{"formula": "rutile GeO2", "sg": "P42/mnm", "case": "N on O's site next to a vacancy of O, charge 0, spin 1/2, about C2v symmetry, nucleus: Ge with 1 N at 1.88 Å and 5 O at 1.90 to 1.98 Å, 6.25 Å from the atom with the most spin", "xc": "PBEsol on HSE06 geometries", "remark": "this charge is never the stable one; the isotropic part lacks core polarization", "isotropic hyperfine coupling A_iso of the ⁷³Ge nucleus [MHz]": -66.7, "⁷³Ge dipolar hyperfine constant T (A∥ = a_iso + 2T) [MHz]": -1.23}
{"formula": "germanium-I", "case": "substitutional N dopant next to a substitutional Si dopant, at the measured lattice, charge 0, spin 1/2, about Cs symmetry, nucleus: Ge with 3 Ge at 2.44 to 2.45 Å, with the most spin", "xc": "DD-PBE0 on HSE06 geometries", "remark": "the isotropic part lacks core polarization", "isotropic hyperfine coupling A_iso of the ⁷³Ge nucleus [MHz]": -120, "⁷³Ge dipolar hyperfine constant T (A∥ = a_iso + 2T) [MHz]": -19.3}